DFT results

CdIn (space group Cmmm), (010) surface, 4.7 Å film by DFT (PBEsol) (remark: doubtful) -> density of states at the Fermi level 0.678 states/eV per atom
trigonal Sn₃SiGeC₃ (space group #156), freestanding sheet, 1L by rev-vdW-DF2 -> density of states at the Fermi level 0.196 states/eV per atom
CoPdSi2 (space group P21), (001) surface, 4.6 Å film by DFT (r2SCAN) -> density of states at the Fermi level 0.346 states/eV per atom
tetragonal SnCuO₂ (space group #99), freestanding sheet, number of layers: 3 by DFT (PBEsol) (remark: doubtful) -> density of states at the Fermi level 0.276 states/eV per atom
Rh (space group Fm-3m), (111) surface, 10.9 Å film by DFT (PBEsol) -> density of states at the Fermi level 1.580 states/eV per atom
cubic Co (space group #225), (111) facet, 4.0 Å thick film by DFT (PBE) -> density of states at the Fermi level 0.735 states/eV per atom, spin polarisation in the vicinity of the Fermi level -58.12 %, maximum site-projected spin moment 1.724 μ_B
hexagonal Mn₃Pt (space group #194), (0001) facet, 4.0 Å thick film by DFT (PBEsol) (remark: doubtful) -> density of states at the Fermi level 1.315 states/eV per atom
orthorhombic Mn₂GaAl (space group #47), (110) facet, 13.0 Å thick film by DFT (PBE) (remark: doubtful) -> density of states at the Fermi level 0.656 states/eV per atom, spin polarisation in the vicinity of the Fermi level -49.11 %
1T-TiSSe (space group P3m1), sheet, 3 layers by rVV10 -> density of states at the Fermi level 0.224 states/eV per atom
trigonal HfSeTe (space group #156), freestanding sheet, number of layers: 3 by PBE+D3(BJ) -> density of states at the Fermi level 0.242 states/eV per atom
rhombohedral YCl (space group #166) by PBE+D3(BJ) -> density of states at the Fermi level 2.117 states/eV per atom, avg. Fermi velocity v_F 0.899 10⁵ m/s
TaSi₂, (001)-cut slab, thickness ≈ 8 Å by DFT (PBE) (remark: doubtful) -> density of states at the Fermi level 0.397 states/eV per atom
Ti2NiSn (space group Ama2), (100) surface, 6.8 Å film by DFT (r2SCAN) (remark: doubtful) -> density of states at the Fermi level 1.057 states/eV per atom
tetragonal TiAl₂ (space group #141), (001) facet, 12.1 Å thick film by DFT (PBEsol) -> density of states at the Fermi level 0.385 states/eV per atom
ZnSnO₃, (001)-cut slab, roughly 12 Å in thickness, outermost O sites occupied by Se by DFT (PBEsol) -> density of states at the Fermi level 0.100 states/eV per atom
orthorhombic PtRu₂GaAl₂ (space group #65), (100) facet, 4.2 Å thick film by DFT (PBE) (remark: doubtful) -> density of states at the Fermi level 0.967 states/eV per atom